Calculated properties

HSEsol gives Co2EuGe2 in I4/mmm a net moment of 1.41 μB/atom.
HSE06 gives CdInNiPd in F-43m a calculated band gap of 0.00 eV.
Stillinger-Weber (force field) gives Hg3Se4Te2Zn3 in Cm a volume of 27.2 Å³/atom.
PET-OMat-S (machine-learned potential) gives Al3GeSr2 in Pmm2 a shear modulus (Hill average) of 33.49 GPa, a Young's modulus (Hill average) of 79.50 GPa, a Poisson's ratio (Hill average) of 0.187, a longitudinal speed of sound in a polycrystal of 5.091 km/s, a transverse speed of sound in a polycrystal of 3.159 km/s and an elastic Debye temperature of 345.1 K.